Computed values

NiCu4Al2 (Cm), (010) surface, 3.6 Å film
functional: HSEsol
remark: doubtful
DOS within ~0.2 eV of EF: 0.355 states/eV per atom

NbNiSn (F-43m), (110) surface, 10.5 Å film
functional: GGA-PBEsol
surface energy: 1.57 J m-2

MgAg3In3 (R-3), (10-11) surface, 12.7 Å film
functional: r²SCAN+SOC
remark: doubtful: it includes the strain energy of another functional's geometry
surface energy: 0.79 J m-2

MgY2Pd3 (P4/mmm)
functional: r²SCAN+D3(BJ)
cell volume per atom: 19.2 Å³ per atom

Pb6SSeTe4 (P1), In at the Pb position (next to 2 S and 4 Te), site fraction 1/18
functional: PET-OMAD-S (machine-learned potential)
remark: doubtful
ΔE_sub: 0.32 eV

YIrSi3 (I4mm), Ga substituting for Si (5-fold site), 1 in 15
functional: rMS-RPBEl
DOS within ~0.4 eV of EF: 0.273 states/eV per atom

(101) Ru4FeGa5 surface (P4/mmm), slab thickness = 11.7 Å
functional: GGA-PBEsol
net spin moment: 0.14 Bohr magnetons per atom

Ba2Sr2Zn3F14 (P3)
functional: SevenNet-0+D3(BJ) (machine-learned potential)
S-wave velocity of the polycrystalline material: 2.341 km/s
Debye temperature derived from elastic moduli: 317.4 K

MoBiF6 (R-3), neutral Mo antisite on the Bi site, 32-site supercell
functional: HSE
calculated maximum gap around the Fermi energy: 3.303 eV
calculated energy of the lowest unoccupied state relative to the highest occupied state: 3.303 eV
total spin moment per cell: 15 μB
maximum spin magnetic moment on a single atom: 2.075 μB

CaMg2PAs (P3m1), neutral Ca-site vacancy, 45-atom supercell, elemental reference states
functional: r²SCAN+D4
remark: doubtful: it includes the strain energy of another functional's geometry
ΔEf: 5.66 eV

InSbSTe2 (Pm), 2D sheet, 1L
functional: r²SCAN+D3(BJ)
remark: doubtful
electron affinity: 4.93 eV

Ca3Pd9B2Ge (P-3), Sc at the Ca position (12-fold site), site fraction 1/9
functional: GGA-PBEsol
ΔE_sub: -0.83 eV

MgAc2O4 (I4/mmm)
functional: r²SCAN
CBM effective mass: 0.49 mₑ

Sn3Ge5SeTe7 (P1)
functional: r²SCAN
calculated maximum gap around the Fermi energy: 0.447 eV
calculated energy of the lowest unoccupied state relative to the highest occupied state: 0.447 eV

PoHgSe2 (C2/m), 2D sheet, layer count 4
functional: revTPSS
CBM effective mass: 0.29 mₑ

Sc6Zn7 (R-3m)
functional: GGA-PBEsol
heat of formation: -0.27 eV atom⁻¹

(001) PbAl2TiO6 surface (C2/c), slab thickness = 5.5 Å
functional: HSEsol+SOC
calculated lowest direct bandgap: 4.499 eV

Ir4CuAuZn6 (C2/m)
functional: GGA-PBEsol
remark: doubtful: it relaxed to a cell whose proportions differ from the given one's by over 8%
isotropic aggregate VP: 4.567 km/s
S-wave velocity of the polycrystalline material: 2.297 km/s
Debye temperature derived from elastic moduli: 321.9 K

Nb8Pt (I4/mmm)
functional: GGA-PBEsol
bulk modulus B: 201 GPa

Au5Sn (R32)
functional: BEEF-vdW
remark: doubtful: the k-mesh, or the interpolation on it, may be too coarse
DOS within ~0.4 eV of EF: 0.263 states/eV per atom

FeSi-type PtAl, Cu at the Al position, site fraction 1/16
functional: r²SCAN
cell length a: 4.875 Å
average distance from the impurity site to the 7 nearest atoms: 2.657 Å
relative change in volume per atom: -0.168 %

V4AuC3 (P63/mmc)
functional: GGA-PBEsol
C33: 431.5 GPa
C44: 95.03 GPa
Poisson's ratio (Voigt–Reuss–Hill average): 0.287

(010) RuBiSb surface (P21/c), slab thickness = 6.8 Å
functional: AM05
remark: doubtful: it includes the strain energy of another functional's geometry
surface energy: 1.07 J m-2

GeSbTe3, As at the Ge position in a sheet, 25% As doping
functional: AM05
work function Φ: 4.81 eV

CrCo5As (P4/mmm)
functional: TM
remark: doubtful
DOS within ~0.4 eV of EF: 0.960 states/eV per atom
spin polarisation near the Fermi level: -48.35 %
maximum spin magnetic moment on a single atom: 1.242 μB

(001) SrAgVTe3 surface (P21/m), slab thickness = 9.4 Å
functional: r²SCAN
surface energy: 0.30 J m-2

Ti4Fe2PdPtSb4 (I-4)
functional: GGA-PBEsol
cell volume per atom: 17.9 Å³ per atom

(110) InAu2Sb surface (P4/mmm), slab thickness = 8.4 Å
functional: rev-vdW-DF2
remark: doubtful
work function Φ: 4.49 eV

Ru2IrCuAl4 (P4/mmm), neutral Ir vacancy, 32-atom cell, from the pure elements
functional: r²SCAN+rVV10
ΔEf: 2.16 eV

Cs2MgI4 (I4/mmm), neutral I-site vacancy (next to 2 Mg), 35-atom supercell, elemental reference states
functional: r²SCAN
ΔEf: 3.61 eV

EuZn2SiGe (Cmcm)
functional: BLYP+U+SOC
calculated Eg: 0.00 eV

(001) InSeO3F surface (P-1), slab thickness = 6.5 Å
functional: WC
electron affinity: 3.47 eV